DFT results

r²SCAN+rVV10 gives an m-Hf0.5Zr0.5O2 (010) slab in vacuum (P21/c, 6 cation layers) (Hf and Zr in alternate planes, in-plane lattice relaxed, with areas as cut, bare) (remark: not checked against measurements) a lower principal in-plane strain from the bulk's lattice (positive if tensile) of -2.06 %, a higher principal in-plane strain from the bulk's lattice (positive if tensile) of 0.20 % and an energy gained by relaxing the in-plane lattice of 13.4 meV per cation.